| crystal | space group | case | theory | remark | result |
|---|---|---|---|---|---|
| O substituting for N at the (10-12) twin boundary in WC-type TaN | - | one solute atom per 0.69 nm² | PBEsol | not checked against measurements | Rice-Wang change in the work of separation per solute atom (negative if embrittling) (solute at its most stable site on either fracture surface) -1.37 eV |
| nonpolar layered hexagonal Al0.67Sc0.33N with its layers held flat and zinc substituting for 2.08% of the cations and oxygen for 2.08% of the anions | - | zero stress, one Al31Sc16ZnN47O special quasirandom structure (SQS) | PBEsol | the same calculation in HSE06 missed its lab check | calculated band gap (counting any defect levels) 1.56 eV |
| C(100)-(2×1):F diamond, singly F-terminated dimer atoms | - | etch step H(g) → H (on its neighbour C), with the surface's C-C parted (the first reaction of H• near the C-C back bond of (*C)2(*CF)CF), in-plane supercell area: 1.01 nm2 | transition-state theory on ωB97M-V//r2SCAN+rVV10 | r2SCAN+rVV10 missed its lab check on barriers; a higher saddle may lie on the way; another bond may react more easily; semilocal DFT tends to lower or remove radicals' barriers | log10 of the rate of crossing the barrier in s⁻¹ (from the gas at 1 Torr, per free site, 25 °C) -26.4; log10 of the rate of crossing the barrier in s⁻¹ (from the gas at 1 Torr, per free site, 250 °C) -13.1; log10 of the rate of crossing the barrier in s⁻¹ (from the gas at 1 Torr, per free site, 600 °C) -6.0 |
| TaTiN2 | No. 141 | interstitial H diffusion, slowest axis [001], without tunneling correction | r2SCAN + harmonic transition-state theory | not checked against measurements; the real crystal is probably full of vacancies, unlike this ideal one; most of the impurity would be trapped at vacancies, so a measured diffusivity would be lower | log10 of the diffusivity in m²/s (100 °C) -19.5; log10 of the diffusivity in m²/s (400 °C) -13.4; log10 of the diffusivity in m²/s (800 °C) -10.6; activation energy of diffusion (Arrhenius slope at 400 °C) 1.02 eV; log10 of the diffusion prefactor D0 in m²/s (400 °C) -5.8 |
| amorphous oxide of Ga and Zn in the atomic ratio 2:1 | - | O atom (bonded to 3 Ga at 1.86 to 1.90 Å) (the higher in coupling of 2 such), defect-free, melt-quenched sample 6 | HSE06 on r2SCAN geometries | such values missed their lab check; a learned potential made the glass | quadrupole coupling C_Q of ¹⁷O 6.51 MHz |
| amorphous phase of In-Ga-Zn-O with 2:1:2 cation stoichiometry | - | O atom (bonded to 2 Ga and 1 Zn; 2.36 Å from the defect) at an O vacancy (charge +2; the missing O was bonded to 2 In and 1 Ga; nearest metals Ga at 2.0 Å, In at 2.4 Å, In at 2.4 Å, Zn at 3.1 Å and Ga at 3.3 Å) | r²SCAN | not checked against measurements; a learned potential made the glass; without the cell's charged background, about 0.2 eV higher per unit of positive charge; with the core hole its sign may differ | initial-state O 1s binding-energy shift (relative to its element's mean in the defect-free film) 0.80 eV; initial-state O 1s binding-energy shift (relative to the same atom without the defect) 0.81 eV |
| tetragonal (P42/nmc) ZrO2 with Sc on 12.5% of the cation sites and compensating vacancies on 3.12% of the O sites | - | clamped to the polar phase's (111) plane at -2% biaxial strain, in its own lowest orientation, one quasi-random Zr28Sc4O62 cell | PBEsol | the same calculation in r2SCAN+rVV10 missed its lab check | mean static permittivity (at fixed strain) 36.2; static permittivity normal to the film (at fixed strain, with its fourfold axis at about 55° to the film's normal) 39.2; lowest principal static permittivity (at fixed strain) 22.1; middle principal static permittivity (at fixed strain) 42.7; highest principal static permittivity (at fixed strain) 43.9 |
| TiAl2 | No. 65 | nearest-neighbor Va(Al)–N(i) pair, vacancy on the 2d Al site, in a hole beside the vacant site, with the a axis shorter than b | PBEsol + defect scattering theory | not checked against measurements | residual resistivity in the dilute limit (averaged over directions) 18.6 μΩ cm per at.% |
| aqueous [WF2(OH)3(H2O)]⁻ | - | octahedral, triplet | B3LYP-D4/C-PCM with no outer waters | - | bond length from W to F 2.045 Å; shortest bond length from W to hydroxide 1.949 Å; longest bond length from W to hydroxide 1.992 Å; bond length from W to water 2.312 Å |
| polar orthorhombic HfO2(001) thin film (space group Pca2_1) with nickel-terminated NiSi2(001) top and bottom electrodes shorted together | - | ferroelectric: 8 cation layers, single domain, electrodes: fluorite-type NiSi2 strained to the ferroelectric, interfaces: abrupt, polarization reference: cubic fluorite | r2SCAN+rVV10 | not checked against measurements; the electrode is strained by up to 6.7% | out-of-plane electric field in the film (negative if it opposes the polarization) 2.8 MV/cm |
| alpha-cristobalite SiO2 (101) surface carrying 4.9 × 10¹⁴ single silanols/cm² | - | band of the C-H stretch of CH bonded to two C and Ru (mixed with the antisymmetric C-H stretch of CH3 bonded to C; one mode per cell) at the reacting site after the step O-H* + Ru(EtCp)(dmpd) → O-Ru(dmpd)* + EtCpH (dmpd = 2,4-dimethylpentadienyl), slab model with a cell area of 1.6 nm² | rev-vdW-DF2 | the product may have lower forms | mean length of the stretching bonds 1.098 Å |
| clean wurtzite ZnO(10-10) | - | ordered monolayer of the alcohol C10H5F17O (R-OH → RO* + H*, R = 1H,1H,2H,2H-perfluorodecyl, H* on a surface anion), 1-molecule cell, 2.98 molecules/nm² | r2SCAN+rVV10 on rev-vdW-DF2 geometries | not checked against measurements; protons moved, so the layer isn't quite the equation's product | reaction energy per molecule (from the uncoated surface and the gas, negative if favourable) -2.23 eV |
| zincblende GeSi | - | Pt(i) center, ordered cell, neutral defect density 1e20 cm⁻³ | r2SCAN + T-matrix and Boltzmann transport | this method missed its lab check; may not be converged in the phonon mesh; the real, disordered material conducts heat much less well; rough, as an atom is too loosely held to be harmonic | lattice thermal conductivity at 300 K (free paths limited by boundaries to 20 nm) 6.79 W/(m K); lattice thermal conductivity at 300 K (free paths limited by boundaries to 100 nm) 11.9 W/(m K); lattice thermal conductivity at 300 K (free paths limited by boundaries to 1000 nm) 17.0 W/(m K) |
| amorphous oxide of Ga and Zn in the atomic ratio 5:1 | - | O atom (neighbours Ga at 1.85 Å (which has 4 O), Ga at 2.02 Å (4 O), Ga at 2.06 Å (5 O), Ga at 2.13 Å (6 O)), defect-free, melt-quenched sample 8 | r2SCAN ΔSCF | not checked against measurements; a learned potential made the glass | core-level O 1s binding-energy shift (relative to its element's mean in the defect-free film) 0.44 eV |
| InGaZnO4 (space group R3m) doped with 1.4×10²¹ cm⁻³ Ge on 11.1% of the Zn sites | - | Ga and Zn on separate crystal planes, periodically arranged neutral dopants, cell fixed to the undoped r2SCAN one, site point group m, spin-orbit interaction omitted | LAK on r2SCAN geometries | the same calculation in HSE06 missed its lab check | rise of the absorption edge (undoped host with as many electrons in rigid bands) 1.854 eV; optical effective mass (undoped host with as many electrons in rigid bands) 0.627 m_e; unscreened plasma energy (undoped host with as many electrons in rigid bands) 2.45 eV |
| wz-GaN:Ca,Si with 8.33% Ca and 8.33% Si as percentages of all cation sites | - | (0001) film, equibiaxial strain 0%, one SQS realization, cell contents Ga40Ca4Si4N48 | r2SCAN+rVV10 | - | effective coordination number of N 3.7; mean bond length of N 1.928 Å |
| silicon-I | - | nearest-neighbor Sb(Si)–Sb(Si) pair, spin magnetic moments of 0 and 1 μB in charge states +2 and +1, respectively | DD-r2SCAN | the pair isn't bound at some charges; depends on the cell's size; such barriers missed their lab check, and real ones can be far lower | Marcus capture barrier (electron capture at charge +2) 1.54 eV |
| the reaction CH3OH* + I* → CH3O* + HI* on Mo(110) precovered with 5.3 I per nm² | - | 1.12 nm² cell | harmonic transition-state theory on r2SCAN+rVV10//rev-vdW-DF2 | the same calculation in rev-vdW-DF2 missed its lab check on clean surfaces' barriers; the layer rearranges into a higher form than its reference, and a lower one may exist | log10 of the forward rate constant in s⁻¹ (200 °C, per site at unit coverages) -2.7; log10 of the forward rate constant in s⁻¹ (300 °C, per site at unit coverages) 0.0; log10 of the forward rate constant in s⁻¹ (400 °C, per site at unit coverages) 1.9; log10 of the backward rate constant in s⁻¹ (300 °C, per site at unit coverages) 5.8 |
| tantalum trialuminide | No. 139 | D0₂₂, shear (001)/[010], all other stress components relaxed | PBEsol | past the first instability in r2SCAN | true shear stress (at 24.5% shear strain) 17.3 GPa; true shear stress (at 28% shear strain) 17.8 GPa; true shear stress (at 31.5% shear strain) 17.4 GPa |
| wurtzite aluminum nitride | - | nearest-neighbor S(N)–Be(Al) pair, charge state 0 | r²SCAN | - | Bader charge of Al (mean over 2 atoms 3.7 Å from the defect's centre) 2.40 e; Bader charge of N (one atom 5.4 Å from the defect's centre) -2.40 e |
| diamond-cubic germanium | - | nearest-neighbor O(i)–Ga(Ge) pair, experimental lattice constants, q = -1 | r²SCAN | - | Bader charge of Ge (one atom 1.0 Å from the defect's centre) 0.46 e; Bader charge of Ge (one atom 2.8 Å from the defect's centre) 0.57 e; Bader charge of Ge (mean over 2 atoms 3.1 Å from the defect's centre) -0.01 e; Bader charge of Ge (mean over 2 atoms 3.3 Å from the defect's centre) -0.08 e; Bader charge of Ge (mean over 2 atoms 3.7 Å from the defect's centre) -0.03 e; Bader charge of Ge (one atom 3.8 Å from the defect's centre) -0.09 e |
| C on Si's site near the interface of nitrided SiO2 on the polar faces of 4H-SiC | - | 6.4 Å into the 4H-SiC from interface 2, the C face, (000-1), of 4H-SiC against nitrided SiO2, at a site bonded to 4 C | r²SCAN | one site in one model; shallow levels aren't counted | stable charge across the gap of 4H-SiC 0.00 e |
| Au at the Σ17 (410)[001] symmetric tilt grain boundary in fcc Cu | - | substituting for Cu 1.9 Å from the boundary plane, one solute atom per 0.79 nm² | r²SCAN | this method missed its lab check | segregation energy from a substitutional site in bulk Cu (negative if bound) -0.11 eV |
| O interstitial near the amorphous ZrO2/amorphous Al2O3 interface | - | site 2.7 Å deep on the a-Al2O3 side of interface 1, coordination 1 Al + 1 O for q = +2, 2 Al + 1 Zr for q = -2 | HISS | one site in one model; a metastable level in HSE06; the same calculation in HSE06 missed its lab check | transition level above valence band of amorphous ZrO2 (+2/+1) 2.03 eV; transition level above valence band of amorphous ZrO2 (+1/0) 1.62 eV |
| zinc-blende GaP | F-43m | P on Ga's site, charge -1, spin 1/2, about C3v symmetry, nucleus: P with 3 P at 2.29 to 2.30 Å, part of the defect and with the most spin | HSE06 | the isotropic part lacks core polarization | isotropic ³¹P hyperfine coupling a 1996 MHz; axial ³¹P hyperfine coupling b (A∥ = a + 2b) 100 MHz |
| N2O/Rh(111) precovered with hfac at a density of 1.3 nm⁻² | - | 1.57 nm² cell, hfac: hexafluoroacetylacetonate | RPBE//rev-vdW-DF2 | the same calculation in rev-vdW-DF2 missed its lab check on clean surfaces; the clean surface's cell may differ in width | change in adsorption energy from the clean surface (positive if weaker) 0.24 eV |
| oxidation of the germanium model compound Ge(OH)2F–GeH3 at its Ge–Ge bond by the HO2⁻ anion in water | - | microsolvated by 3 additional H2O, c(etchant) = 1 mol/L, oxidation in multiple steps | ωB97M-V/SMD//B3LYP-D4 | this method missed its lab check | Gibbs energy of the reactant complex relative to the separated reactants (25 °C) 4.7 kJ/mol; Gibbs energy of the first transition state relative to the separated reactants (Ge-O forms, 25 °C) 10.6 kJ/mol; Gibbs energy of the intermediate relative to the separated reactants (adduct, 25 °C) -22.2 kJ/mol; Gibbs energy of the product complex relative to the separated reactants (25 °C) -399.4 kJ/mol |
| tetragonal rutile tin dioxide | - | C(O) center, spin magnetic moments of 0 and 1 μB in charge states +6 and +5, respectively | r²SCAN | it has rearranged away from the named sites; the same atoms are lower as another defect; one charge is never the lowest (negative U); an unsure charge correction; from an extrapolated curve; such values missed their lab check | relaxation energy (charge +5, from the geometry of charge +6) 0.58 eV; Huang Rhys factor (charge +5, from the geometry of charge +6) 21 |
| amorphous phase of In-Ga-Zn-O with 4:1:1 cation stoichiometry | - | In atom (bonded to 6 O; 2.80 Å from the defect) at interstitial H (charge -1; as a hydroxyl; nearest metals Zn at 2.5 Å, In at 2.5 Å, In at 2.7 Å, In at 2.8 Å and In at 3.0 Å) | LAK on r2SCAN geometries | such values missed their lab check, which had only other elements; a learned potential made the glass; metals trap two of the electrons, and in HSE06 such forms are almost never as stable as charge +1; includes a lasting rearrangement of the glass | quadrupole coupling C_Q of ¹¹⁵In -166 MHz |
| isolated Cr(ads) at step B (triangular microfacet) of Au(111) | - | - | transition-state theory on r2SCAN+rVV10 | this method missed its lab check on barriers; the prefactor is assumed, and may be tenfold off; only a scale, as the barrier is under 3 kT | rate per path of descending the step by exchange (250 °C) 1.5e+11 s⁻¹; rate per path of descending the step by exchange (400 °C) 2.7e+11 s⁻¹ |
| amorphous phase of In-Ga-Zn-O with 10:1:1 cation stoichiometry | - | O atom (neighbours In at 2.13 Å (which has 4 O), In at 2.21 Å (5 O), In at 2.38 Å (6 O), In at 2.40 Å (5 O); 2.5 Å from the defect) at an O vacancy (charge +2; the missing O was bonded to 4 In; nearest metals In at 2.3 Å, In at 2.5 Å, In at 2.5 Å, In at 3.1 Å and In at 3.6 Å), convolved with a 1 eV broadening function, energies calibrated on the observed peak of ZnO | LAK with a full core hole on r2SCAN geometries | not checked against measurements; a learned potential made the glass | peak cross-section of the O K-edge absorption (1st of 3 peaks) 0.99 Mb; peak cross-section of the O K-edge absorption (2nd of 3 peaks) 0.89 Mb; peak cross-section of the O K-edge absorption (3rd of 3 peaks) 0.71 Mb |
| osmium monosilicide | No. 221 | - | PBEsol + non-self-consistent spin-orbit coupling on rescaled r2SCAN geometries | not checked against measurements | bulk ballistic conductance per area at 300 K (along [1-21]) 0.343 ×10¹⁵ S/m² |